Simulation summary

Calculations on Ga_Al-Va_N in 2H-aluminum nitride (charge 0, spin 1/2, about C1 symmetry, nucleus: Al with 3 N at 1.87 to 1.90 Å, 3.13 Å from the atom with the most spin) with DD-PBE0 on HSE06 geometries (remark: the isotropic part lacks core polarization) yield an isotropic ²⁷Al HFCC of 133 MHz and an axial part b of the aluminum-27 hyperfine interaction (A∥ = A_iso + 2b) of 12.0 MHz.
Calculations on the Os_Al defect in alpha-alumina (R-3c) (charge +2, spin 3/2, about C3 symmetry, nucleus: Al with 6 O at 1.80 to 2.07 Å, 2.9 Å from the atom with the most spin, mean of 3 alike) with r²SCAN on HSE06 geometries (remark: the isotropic part lacks core polarization) yield an isotropic ²⁷Al HFCC of 6.18 MHz and an axial part b of the aluminum-27 hyperfine interaction (A∥ = A_iso + 2b) of 0.93 MHz.